DFT results

We ran DFT (PBE) on the tantalum tungsten arsenide TaWAs<sub>4</sub> (Cm, #8) and found that its N(E) within ~0.4 eV of E<sub>F</sub> is 0.417 states/eV per atom.
When a substitutional Zn impurity at the Li site in LiAlPI (R3m, #160) (25% Zn substitution) is calculated with PBE+D4, the N(E) within ~0.4 eV of E<sub>F</sub> is 0.248 states/eV per atom.